Calculated properties

[r2SCAN+U] Sr2YFe3O8 (#123): maximum on-site magnetic moment = 3.83 μB, saturation magnetization = 0.00 T, ferromagnetic stabilization energy relative to the lowest competing magnetic order = -279 meV per magnetic atom